DFT results

Q: What does revPBE give for orthorhombic Co4NiY (No. 65)?
A: The magnetic moment per atom is 0.99 Bohr magnetons per atom.

Task: estimate the LDA result for a neutral P-on-Al antisite (site 8 of 8) in Al12P9Sb2As (Cm) (24-atom cell, from the pure elements).
Answer: defect formation enthalpy ΔHf 2.92 eV